Simulation summary

Formula & Space group & Case & experimental value & Functional & Remark & Result \\
\hline
NbTlOF$_{4}$ & Pbcm, no. 57 & - & - & hybrid DFT (HSE06) & - & calculated band gap 4.07 eV \\
Ga$_{3}$Ge$_{4}$P$_{3}$ & Imm2, no. 44 & - & - & an optimally tuned hybrid with spin-orbit coupling & - & calculated band gap 1.31 eV \\
Na$_{2}$K$_{2}$Se$_{3}$S$_{3}$ & P1, no. 1 & - & - & r2SCAN, of the electrons alone, at long wavelengths & - & birefringence 0.838 \\
SnSr$_{2}$B$_{6}$S$_{12}$ & R$\bar{3}$, no. 148 & - & - & at 0 K, the Pockels tensor & - & largest clamped Pockels coefficient r 0.00 pm/V; largest clamped n³r over the permittivity along the field 0.00 pm/V; clamped n³r in the best direction 0.0 pm/V \\
V4SiSb2 & I4/mcm & - & - & r2SCAN+rVV10 & - & density 6.76 g/cm³; cohesive energy 4.72 eV/atom; states at Fermi level 0.63 per eV per atom \\
silver mercury aluminum selenide (AgHgAlSe$_{3}$) & C222$_{1}$, no. 20 & - & - & hybrid DFT (HSE06) & - & calculated least direct gap 1.95 eV \\
CrO3 & Cmcm & - & - & DFT (r2SCAN) & - & electronic permittivity 4.13 \\
potassium barium indium bromide (KBaInBr$_{4}$) & I2$_{1}$2$_{1}$2$_{1}$, no. 24 & - & - & r2SCAN+rVV10 & - & calculated least direct gap 3.70 eV \\
NaCa3SbO6 & R-3c & - & - & DFT (r2SCAN) & - & energy of formation -2.61 eV per atom \\
titanium molybdenum silicide (Ti$_{2}$Mo$_{3}$Si$_{3}$) & Cmcm, no. 63 & - & - & r2SCAN+rVV10 & - & volume 14.7 Å³ per atom \\
α-B$_{2}$O$_{3}$ & - & - & B2O3 (amorphous): static permittivity = 3.2 (trace sodium oxide impurity) & hybrid DFT (HSE06) & - & static permittivity 4.5 \\
intermetallic Hf$_{3}$Pb & I4/mmm, no. 139 & - & - & DFT (r2SCAN) & - & plasma energy in r2SCAN 3.94 eV; resistivity at 300 K of a square wire 8 nm wide in r2SCAN 53.6 μΩ cm; phonon-limited resistivity at 77 K by Ziman's formula in r2SCAN 7.69 μΩ cm; rise of the phonon-limited resistivity with temperature at 300 K in r2SCAN 0.35 % per K; Drude lifetime of the electrons at 300 K in r2SCAN 8.3 fs; ratio of the highest to the lowest resistivity by direction in r2SCAN 1.27 \\
NaRbB$_{2}$Cl$_{8}$ & R$\bar{3}$m, no. 166 & - & - & r2SCAN+rVV10 & - & net moment 0.00 μB per atom \\
Nb2InC MAX phase & P63/mmc & - & - & phonons alone in r2SCAN, at 300 K & - & mean free path of electrons at 300 K in r2SCAN 6.6 nm \\
lanthanum yttrium technetium silicide (LaYTc$_{4}$Si$_{4}$) & P4/mmm, no. 123 & - & - & DFT (r2SCAN) & - & density 6.84 g/cm³; energy above competing phases 39 meV/atom; cohesive energy 5.82 eV/atom; states at Fermi level 0.75 per eV per atom \\
Li2SrTiO4 & I-42m & - & - & DFT (r2SCAN) & - & net moment 0.00 μB per atom \\
thallium niobium oxide (Tl$_{3}$NbO$_{4}$) & Ama2, no. 40 & - & - & DFT (r2SCAN) & - & volume 20.7 Å³ per atom \\
K$_{2}$Sb$_{2}$B$_{2}$O$_{7}$ & P$\bar{3}$m1, no. 164 & gap: HSE06, wavelength: 589, thickness: 500 & - & r2SCAN+rVV10 & - & calculated Kane energy of the transition across the least direct gap 0.40 eV \\
ZnLuPO & R$\bar{3}$m, no. 166 & - & - & DFT (r2SCAN) & - & energy of formation -2.03 eV per atom \\
rubidium silver niobium telluride (Rb$_{2}$AgNbTe$_{4}$) & Fddd, no. 70 & - & - & r2SCAN+rVV10 & without LO-TO splitting & top optical phonon 264 cm⁻¹ \\
potassium thallium germanide (KTlGe) & P6$_{3}$/mmc, no. 194 & - & - & r2SCAN+rVV10 & - & energy of formation -0.08 eV per atom \\
intermetallic LaRu & Pm$\bar{3}$m, no. 221 & - & - & r2SCAN+rVV10 & - & density 9.04 g/cm³; energy above competing phases 190 meV/atom; cohesive energy 5.49 eV/atom; states at Fermi level 0.66 per eV per atom \\
beryllium tin fluoride (Be$_{2}$SnF$_{6}$) & C2, no. 5 & - & - & r2SCAN, of the electrons alone & - & birefringence 0.029; refractive index 1.522 \\
ZnNiO2 & R-3m & - & - & r2SCAN+U & - & density 6.86 g/cm³ \\